Within r2SCAN on HSE06 geometries, a Co-for-Ti substitution in anatase (O2Ti) (charge 0, spin 1/2, about C2v symmetry, nucleus: Ti with 6 O at 1.92 to 2.00 Å, 3.03 Å from the atom with the most spin, mean of 2 alike) (remark: not checked against measurements; a lower, rearranged state exists) is found to have a quadrupole coupling eQVzz/h of ⁴⁷Ti of -10.9 MHz.
Within PBEsol on HSE06 geometries, a Tc-for-Ti substitution in antiferrodistortive O3SrTi (charge -1, spin 1, about C2h symmetry, nucleus: Ti with 6 O at 1.92 to 1.99 Å, 3.9 Å from the atom with the most spin, mean of 2 alike) (remark: not checked against measurements; some of the distortion may be the host's own; the sign means little, as η is near 1) is found to have a quadrupole coupling eQVzz/h of ⁴⁷Ti of 1.42 MHz.